Ti3In (space group Pm-3m), Ge substituting for In, 1 in 8 / PBEsol / mean density of states in a window of roughly ±0.4 eV centred on EF 1.287 states/eV per atom
yttrium niobate (010) (space group P2/c), film 16.2 angstroms in thickness / LDA (remark: doubtful: it includes the strain energy of another functional's geometry) / surface energy σ 1.83 J m-2
CaScSb (calcium scandium antimonide) (space group P4/nmm), neutral Xe interstitial, supercell size: 24 atoms, reference: pure elements / GAM (remark: doubtful: it includes the strain energy of another functional's geometry) / formation energy E_f 5.90 eV
In3AgPdIrY3 (space group P3), substitutional Mg on the In site, 1 of 9 replaced / r2SCAN+SOC / mean density of states in a window of roughly ±0.4 eV centred on EF 0.521 states/eV per atom
W3Mo5 (space group Im-3m), neutral Mo vacancy (next to 8 Mo), 32-atom cell / HSE06 / mean density of states in a window of roughly ±0.4 eV centred on EF 0.441 states/eV per atom
RhPtSi (space group F-43m), neutral Pt-on-Rh antisite, 48-atom cell, from the pure elements / revTPSS (remark: doubtful: it includes the strain energy of another functional's geometry) / formation energy E_f -0.06 eV
intermetallic Li3CeBi2 (10-10) (space group P-3m1), film 12.1 angstroms in thickness / PBEsol+SOC / net magnetic moment μ 0.17 Bohr magnetons per atom
α-lead dioxide (space group Pbcn), substitutional In on the Pb site, 1 of 8 replaced / r²SCAN / a 4.963 Å / unit-cell parameter b 6.038 Å / c-axis length 5.513 Å / mean dopant–neighbour distance over the 6 closest atoms 2.162 Å / change in cell volume per atom 0.379 %